[HSE06] F6MnTl2 (space group No. 216): energy of formation = -2.21 eV per atom
[r2SCAN+rVV10] Bi2MoO5 (space group No. 1): density = 8.13 g/cm³
[r2SCAN] Ag2O4ScY (space group No. 60): net moment = 0.00 μB per atom
[r2SCAN] Na6O6W(3-2-12) (space group No. 148): surface energy = 0.60 J/m²
[r2SCAN] CaCu2Mn3 (space group No. 191): net moment = 0.58 μB per atom
[r2SCAN] CaFeMo (space group No. 11): energy of formation = 0.36 eV per atom
[r2SCAN+rVV10] Th2HfZr3Se6S6 (space group P1): energy of formation = -1.79 eV per atom
[r2SCAN] Mn2Cu (space group Immm), (110) surface: work function = 4.58 eV
[r2SCAN] BaLa5Ir3 (space group P-6m2): volume = 35.9 Å³ per atom
[r2SCAN] Fe2Se3 (space group No. 59): net moment = 0.00 μB per atom
[r2SCAN+rVV10] Se7Sn3 (space group No. 2): energy of formation = -0.38 eV per atom
[r2SCAN] K2MoNa2Nb2O12V (space group No. 99), spin polarisation off: energy of formation = -2.50 eV per atom
[r2SCAN] GeMn2Nb3 (space group No. 141): energy of formation = -0.13 eV per atom
[r2SCAN] Th2NiP2 (space group P63/mmc): bulk modulus = 136 GPa
[r2SCAN] Al2HgNb2Si2Zn2 (space group No. 11): net moment = 0.00 μB per atom
[r2SCAN] BaV3Rh5 (space group P21/m): energy of formation = -0.31 eV per atom